Calculated properties

Calculations on substitutional copper on the magnesium site (site 2 of 2) in ordered Mg₀.₈Zn₀.₂O (space group C2/m) (substitution level 1/20) with DFT (r2SCAN) yield a net spin moment of the cell of 1 μB and a largest spin moment on one atom of 0.668 μB.

With DFT (PBEsol), we obtain for Ga4AlAs5 (space group I-4) a volume of 23.0 Å³ per atom.

With PW91, we obtain for PbSnSTe(11-20) surface (space group R3m) (8.6 Å thick layer) an ionization energy of 4.53 eV.

With DFT (PBEsol), we obtain for TiCrSb2 (space group P-3m1) a lattice constant a of 4.044 Å, a lattice constant c of 5.729 Å, a density of 7.027 g/cm³, a mean distance to the nearest neighbour of 2.713 Å and a shortest distance between two atoms of 2.686 Å.

Calculations on the (001) surface of CuAuSn intermetallic (space group I4/mmm) (6.4 Å thick layer) with DFT-LDA yield a surface energy of 0.99 J/m².

With DFT (PBE), we obtain for D03 triiron aluminide(110) surface (6.1 Å thick layer) a magnetic moment of 1.73 μB per atom.

With WC, we obtain for TiMo₅ intermetallic (space group P4/mmm) a density of states within about 0.4 eV of the Fermi level of 0.637 states/eV per atom.

Calculations on Hf₃TiCN₃(110) surface (space group P4mm) (11.3 Å thick layer) with r2SCAN+rVV10 (remark: doubtful) yield a density of states within about 0.2 eV of the Fermi level of 0.295 states/eV per atom.

Calculations on molybdenum monocarbide(110) surface (space group F-43m) (8.2 Å thick layer) with PET-MAD-S 1.6 (machine-learned potential) yield a surface energy of 1.83 J/m².

With DFT (PBE), we obtain for the (100) surface of lead tin selenide Pb₄SnSe₅ (space group I4/mmm) (8.6 Å thick layer) an electron affinity of 3.71 eV.

With WC, we obtain for substitutional antimony on the tantalum site (site 4 of 4) in tantalum nitride Ta₈N₅ (space group P4/mmm) (doped with 12.5% antimony) a density of states within about 0.4 eV of the Fermi level of 0.471 states/eV per atom.

Calculations on ordered WSe₁.₂₅Te₀.₇₅ (space group P3m1) with rev-vdW-DF2 yield a calculated widest gap near the Fermi level of 0.436 eV and a calculated gap between filled and empty levels of 0.436 eV.

Calculations on the (11-20) surface of WC-type NbN (space group P-6m2) (10.3 Å film) with DFT (PBE) (remark: doubtful: it includes the strain energy of another functional's geometry) yield a surface energy of 2.89 J/m².

With DFT (r2SCAN), we obtain for substitutional germanium on the antimony site (5-fold site) in lanthanum palladium antimonide LaPd₂Sb₂ (space group P4/nmm) (doped with 6.25% germanium) a lattice constant a of 4.673 Å, a lattice constant c of 10.43 Å, a mean distance from the doped site to its 5 nearest neighbours of 2.502 Å and a change in volume per atom of -0.874 %.

With PET-OMat-S (machine-learned potential), we obtain for ordered Hg₀.₄Zn₀.₆S (space group R3m) a lowest optical phonon at the zone centre (negative if imaginary) of 21.84 cm⁻¹.

Calculations on TaAl intermetallic (space group R-3m) with DFT (PBE) yield a lattice constant a of 2.922 Å, a lattice constant c of 14.07 Å, a density of 9.955 g/cm³, a mean distance to the nearest neighbour of 2.889 Å and a shortest distance between two atoms of 2.889 Å.